Simulation summary

MACE-MPA-0 (machine-learned potential) gives the (001) surface of Cd1 Ga2 O6 Sn1 [C2/c, #15] (t_film = 8.3 Å) an E_surf of 0.92 J/m².
r2SCAN gives the (11-20) surface of Al2 As2 Sr1 [P6_3/mmc, #194] (t_film = 4.0 Å) an E_surf of 0.65 J/m².
r2SCAN predicts that the (010) surface of Ag1 Bi1 Ni3 Sn2 [Cm, #8] (t_film = 6.3 Å) has an E_surf of 0.93 J/m².
PBEsol predicts that the (110) surface of Au1 Pd1 Sc2 [P4/mmm, #123] (t_film = 7.0 Å) has an E_surf of 1.30 J/m².
HSE06 predicts that the (100) surface of Cd2 S2 Te1 Zn1 [Imm2, #44] (t_film = 4.1 Å) has an E_surf of 0.23 J/m².
PET-OMat-S (machine-learned potential) predicts that the (010) surface of Al3 Sr2 Zn1 [Cm, #8] (t_film = 11.7 Å) has an E_surf of 0.73 J/m².
vdW-DF3-opt1 predicts that the (001) surface of C1 N1 Nb1 Ti1 [C2/m, #12] (t_film = 15.5 Å) (remark: doubtful: it includes the strain energy of another functional's geometry) has an E_surf of 2.07 J/m².
vdW-DF predicts that the (010) surface of Ag3 In1 La3 [P-1, #2] (t_film = 11.2 Å) (remark: doubtful: it includes the strain energy of another functional's geometry) has an E_surf of 0.84 J/m².
PBEsol gives the (110) surface of Be1 Mg1 Se2 [I-42d, #122] (t_film = 10.0 Å) an E_surf of 0.53 J/m².
PBEsol predicts that the (110) surface of Au2 Pd1 Sn4 [C2/m, #12] (t_film = 7.8 Å) has an E_surf of 0.77 J/m².
PET-MAD-S 1.6 (machine-learned potential) gives the (010) surface of Ti4W [P21/m] (6.9 Å film) an E_surf of 2.27 J/m².
PBEsol predicts that the (100) surface of Sn1 Ti2 Zn1 [I4/mmm, #139] (t_film = 4.0 Å) has an E_surf of 1.59 J/m².
r2SCAN+SOC predicts that the (100) surface of Bi1 Sc5 [Cmmm, #65] (t_film = 8.9 Å) (remark: doubtful: it includes the strain energy of another functional's geometry) has an E_surf of 1.05 J/m².
r2SCAN+SOC predicts that the (010) surface of Sc3SiSe2 [C2/c] (5.7 Å film) (remark: doubtful: it includes the strain energy of another functional's geometry) has an E_surf of 1.59 J/m².
r2SCAN gives the (100) surface of Ge2 Pd7 Sc1 [I4/mmm, #139] (t_film = 4.0 Å) an E_surf of 1.51 J/m².
r2SCAN+rVV10 gives the (11-20) surface of In3 Ni1 Pd1 [P-3m1, #164] (t_film = 8.9 Å) an E_surf of 1.20 J/m².
HISS predicts that the (110) surface of As4 Ca1 In2 Sr2 [C2/m, #12] (t_film = 8.1 Å) (remark: doubtful: it includes the strain energy of another functional's geometry) has an E_surf of 0.66 J/m².
MACE-MPA-0 (machine-learned potential) gives the (110) surface of Co2Si [Pnma] (7.3 Å film) an E_surf of 2.54 J/m².
MACE-MPA-0 (machine-learned potential) predicts that the (110) surface of YRhGe [Pnma] (3.6 Å film) has an E_surf of 1.32 J/m².
r2SCAN gives the (11-20) surface of SrYPt2P2 [P-3m1] (4.1 Å film) an E_surf of 1.26 J/m².
PBEsol predicts that the (001) surface of BaAg2GeS4 [I222] (8.0 Å film) has an E_surf of 0.32 J/m².
MACE-MPA-0 (machine-learned potential) predicts that the (100) surface of Al1 Ca1 Ga1 Zn2 [Imm2, #44] (t_film = 12.2 Å) has an E_surf of 0.91 J/m².
r2SCAN gives the (0001) surface of In6 Mg1 Sn2 [P-3m1, #164] (t_film = 9.9 Å) (remark: doubtful: it includes the strain energy of another functional's geometry) an E_surf of 0.44 J/m².
PBEsol+D3 gives the (100) surface of Ba1 Mg1 O2 [P4/nmm, #129] (t_film = 7.8 Å) (remark: doubtful: it includes the strain energy of another functional's geometry) an E_surf of 1.12 J/m².